Calculated properties

beta-gallium(III) oxide (space group C2/m, #12), Zr substituting for Ga complexed with Fe substituting for Ga, charge +1, spin 5/2, on the Ga site with 6 O at a mean 2.00 Å and the Ga site with 6 O at a mean 2.00 Å, about C1 symmetry, nucleus: O with 2 Ga at 1.84 to 1.95 Å and 1 Fe at 1.92 Å, 1.92 Å from the atom with the most spin | DD-PBE0 on HSE06 geometries | ¹⁷O isotropic hyperfine coupling constant: -14.0 MHz | anisotropic ¹⁷O hyperfine coupling constant b (A∥ = a + 2b): -2.65 MHz | eQV_zz/h at the ¹⁷O nucleus: 4.18 MHz | Voronoi spin population of the atom: 0.155 electrons
monoclinic HfO2 (space group P21/c), In on Hf's site next to interstitial H, charge +1, spin 1/2, about C1 symmetry, nucleus: O with 2 Hf at 2.07 to 2.11 Å and 1 O at 2.32 Å, with the most spin | DD-PBE0 on HSE06 geometries | ¹⁷O isotropic hyperfine coupling constant: -46.1 MHz | anisotropic ¹⁷O hyperfine coupling constant b (A∥ = a + 2b): -96.2 MHz | eQV_zz/h at the ¹⁷O nucleus: -11.4 MHz | Voronoi spin population of the atom: 0.617 electrons
α-Al2O3 (space group R-3c), N on O's site next to Zn on Al's site, charge -1, spin 1/2, about C1 symmetry, nucleus: O with 3 Al at 1.82 to 1.92 Å and 1 Zn at 1.96 Å, 2.9 Å from the atom with the most spin | r2SCAN on HSE06 geometries (remark: in a test radical the isotropic part was over 25% off the all-electron value) | ¹⁷O isotropic hyperfine coupling constant: -14.9 MHz | anisotropic ¹⁷O hyperfine coupling constant b (A∥ = a + 2b): -5.18 MHz
alpha-quartz silica (space group P3221, #154), Na interstitial defect complexed with Hf substituting for Si, charge 0, spin 1/2, about C1 symmetry, nucleus: O with 2 Si at 1.61 Å, 3.35 Å from the atom with the most spin | PBEsol on HSE06 geometries (remark: this charge is never the stable one) | ¹⁷O isotropic hyperfine coupling constant: -39.2 MHz | anisotropic ¹⁷O hyperfine coupling constant b (A∥ = a + 2b): -1.02 MHz | eQV_zz/h at the ¹⁷O nucleus: -5.22 MHz | Voronoi spin population of the atom: 0.045 electrons
monoclinic zirconium dioxide (space group P21/c, #14), Ti substituting for Zr complexed with Hf substituting for Zr, charge -2, spin 1, about C1 symmetry, nucleus: O with 3 Zr at 2.11 to 2.20 Å and 1 Ti at 2.26 Å, 2.26 Å from the atom with the most spin | HSE06 hybrid DFT | ¹⁷O isotropic hyperfine coupling constant: 2.02 MHz | anisotropic ¹⁷O hyperfine coupling constant b (A∥ = a + 2b): -0.86 MHz | eQV_zz/h at the ¹⁷O nucleus: -0.61 MHz | asymmetry of the EFG tensor: 0.56 | Voronoi spin population of the atom: 0.037 electrons | Ns↑ − Ns↓ in the atom's PAW sphere: -0.001 electrons
magnesium oxide (MgO), Mg monovacancy complexed with Ti substituting for Mg, charge -1, spin 1/2, about Cs symmetry, nucleus: O with 1 Ti at 1.95 Å and 4 Mg at 2.01 to 2.15 Å, 1.95 Å from the atom with the most spin | r2SCAN on HSE06 geometries (remark: in a test radical the isotropic part was over 25% off the all-electron value) | ¹⁷O isotropic hyperfine coupling constant: 3.36 MHz | anisotropic ¹⁷O hyperfine coupling constant b (A∥ = a + 2b): -1.14 MHz
HfZrO4 (space group Pc), Zn on Hf's site, polar orthorhombic phase, Hf and Zr in alternate (001) planes, charge -1, spin 1/2, about C1 symmetry, nucleus: O with 1 Zn at 2.09 Å, 1 Hf at 2.26 Å and 1 Zr at 2.28 Å, with the most spin | HSE06 hybrid DFT (remark: this charge is never the stable one) | ¹⁷O isotropic hyperfine coupling constant: -49.1 MHz | anisotropic ¹⁷O hyperfine coupling constant b (A∥ = a + 2b): -126 MHz | eQV_zz/h at the ¹⁷O nucleus: -14.1 MHz | asymmetry of the EFG tensor: 0.10 | Voronoi spin population of the atom: 0.852 electrons | Ns↑ − Ns↓ in the atom's PAW sphere: 0.012 electrons